r²SCAN+rVV10 gives AcSrLiS₃ (space group P2₁/m) a distance to the convex hull of 99 meV/atom, an E_coh of 4.96 eV atom⁻¹, a mass per unit volume of 4.42 g/cm3 and a formation energy E_f calculated with spin–orbit coupling (SOC) of -2.187 eV atom⁻¹.
r²SCAN predicts that Co₂Sc₂Si₂C (space group C2/m) has a scandium electric field gradient (Vzz) of -0.83 ×10²¹ V/m², a Sc quadrupolar asymmetry parameter ηQ of 0.75, a Sc quadrupolar coupling constant CQ (absolute value) of 4.40 MHz, a frequency of the uppermost Sc NQR line of 0.885 MHz, a cobalt electric field gradient (Vzz) of 2.57 ×10²¹ V/m² and a Co quadrupolar asymmetry parameter ηQ of 0.15.
r²SCAN gives LaMg4Ag5 (space group P4/mmm) an elastic modulus c11 of 77.6 GPa, an elastic modulus c12 of 56.0 GPa, an elastic modulus c13 of 56.9 GPa, an elastic modulus c33 of 95.5 GPa, an elastic modulus c44 of 39.5 GPa and an elastic modulus c66 of 51.8 GPa.
r²SCAN shifted to the HSE06 gap+SOC predicts that Ac₂PbS₄ (space group I4̄2d) has an ordinary refractive index at 589 nm of 3.03 and a nc(589 nm) of 2.95.
r²SCAN gives Pd6InSn (space group P4/mmm) a bare Drude plasma energy of 4.31 eV, a smallest principal Drude plasma energy ħω_p of 4.26 eV, a quasi-static Q_LSPR (−ε1/ε2) at 633 nm of 0.40, an αs (opaque sample) of 37 %, a fraction of daylight transmitted by a 10-nm-thick film of 18 % and a width of the hyperbolic region of 0.00 eV.
r²SCAN gives Al₂₀V₂Ce (space group Fd3̄m) a Drude plasma energy ħΩ_p of 2.73 eV, a square root of the mean-square Fermi velocity of 3.45 ×10⁵ m/s and a ρλ of 25.6 ×10⁻¹⁶ Ω m².
r²SCAN predicts that InPd₂Th₂ (space group P4/mbm) has a Th 6d PDOS at EF (states/eV/Th atom) of 0.89, a Th 5f PDOS at EF (states/eV/Th atom) of 0.26, a Pd 4d PDOS at EF (states/eV/Pd atom) of 0.12, an In 5s PDOS at EF (states/eV/In atom) of 0.031 and an In 5p PDOS at EF (states/eV/In atom) of 0.51.
r²SCAN gives Li₃AtCl₂ (space group Imm2) an electron effective mass me* along the c direction of 0.37 m_0, a b-axis electron effective mass of 0.43 m_0 and an electron effective mass along [100] of 0.45 m_0.